Calculated properties

clean W(110) surface, reaction MoCl5 → MoCl4* + Cl* at a full inhibitor layer of 1,2,4-triazole (bound by triazole → C2H3N3*; 2.7 per nm²), 1.48 nm² periodic slab model | r²SCAN+rVV10 (remark: not checked against measurements; an unconfirmed saddle; the inhibitors move aside, over an unknown barrier) | TS energy relative to separated reactants: -3.34 eV | shift of the transition-state energy by the inhibitor, inhibited less uninhibited surface, each at its best site: 3.41 eV
non-crystalline SiO2 with 4.1 surface OH groups per square nanometer, reaction [C4H7O2]* + Ru(tmm)(CO)3 → [C4H7O2]Ru(tmm)(CO)2* + CO (Ru(tmm)(CO)3 = tricarbonyl(trimethylenemethane)ruthenium) at a full inhibitor layer of butanoic acid (bound by nPrCOOH + OH* → C4H7O2* + H2O; 3.4 per nm²), less one molecule per cell,, 1.45 nm² periodic slab model | rev-vdW-DF2//r²SCAN+rVV10 (remark: not checked against measurements; an unconfirmed saddle; one patch of a glass that a learned potential made; the slab has a lower form) | TS energy relative to separated reactants: 1.13 eV | activation energy from the adsorbed state: 1.67 eV
clean Ru(0001) surface, reaction Ru(EtCp)2 → C14H17Ru* + H* (by C-H scission; Ru(EtCp)2 = bis(ethylcyclopentadienyl)ruthenium) at a full inhibitor layer of 1-hexyne (bound by BuCCH → C6H9* + ½ H2; 6.3 per nm²), 1.57 nm² periodic slab model | rev-vdW-DF2//r²SCAN+rVV10 (remark: not checked against measurements; a surface atom is drawn up, over an unknown barrier; from a constrained structure, not a true saddle) | TS energy relative to separated reactants: 5.18 eV | activation energy from the adsorbed state: 5.71 eV | shift of the transition-state energy by the inhibitor, inhibited less uninhibited surface, each at its best site: 7.01 eV
non-crystalline Al2O3 with 7.2 surface OH groups per square nanometer, reaction [C6H6N]* + GaMe3 → Me* + [C6H6N]GaMe2 (GaMe3 = trimethylgallium) at a full inhibitor layer of aniline (bound by aniline + OH* → C6H6N* + H2O; 4.5 per nm²), 1.11 nm² periodic slab model | ωB97M-V//r²SCAN+rVV10 (remark: not checked against measurements; from a constrained structure, not a true saddle; one patch of a glass that a learned potential made; the slab has a lower form) | TS energy relative to separated reactants: 1.94 eV | activation energy from the adsorbed state: 2.40 eV
amorphous Si3N4 with surface densities of 4.3 NH2 and 4.3 NH per nm², reaction [C2H3O2]* + Hf(OtBu)4 → OtBu* + [C2H3O2]Hf(OtBu)3 (Hf(OtBu)4 = tetrakis(tert-butoxo)hafnium) at a full inhibitor layer of acetic acid (bound by AcOH + NH2* → C2H3O2* + NH3; 4.3 per nm²), less one molecule per cell,, 1.16 nm² periodic slab model | rev-vdW-DF2//r²SCAN+rVV10 (remark: not checked against measurements; an unconfirmed saddle; its edge-sharing tetrahedra may be unusually reactive; one patch of a glass that a learned potential made; the slab has a lower form) | TS energy relative to separated reactants: 2.20 eV